DFT results

[r2SCAN] Ti substituting for Ni at the coincidence interface of Si-terminated NiSi2(111) with O-terminated α-quartz SiO2(0001), substituting for Ni 2.3 Å from the interface plane, one solute atom per 0.88 nm², matched at 7:4 surface cells, rotated by 19.1°, SiO2 strained by 2.4% and 2.4% (remark: not checked against measurements; an idealized interface, with no sites tried inside the SiO2; the partner has distorted; the two sides sheared, so it depends on the coverage): segregation energy from its most stable form, off the lattice sites beside an empty Ni site, in bulk NiSi2 (negative if bound) = -0.50 eV